initially clean Mo(110) surface with H at a coverage of 14.3 × 10¹⁴ cm⁻², recoil ejection of Mo from the surface, outward kick perpendicular to the surface on the Mo atom (10 Mo-Mo plus 3 Mo-H surface bonds, 1.08 Å below the top atom), 0.84 nm² supercell at 0 K, one trajectory after 8.582 eV recoil by r²SCAN molecular dynamics => outward normal displacement of Mo at t = 134.97 fs 3.51 Å, outward normal displacement of Mo at t = 176.77 fs 4.00 Å